Calculated properties

Formula & Space group & Method & E_form [eV atom⁻¹] \\
\hline
rhombohedral CuScTe2 & R-3m, rhombohedral & PET-OMAD-S (machine-learned potential) & -0.63 \\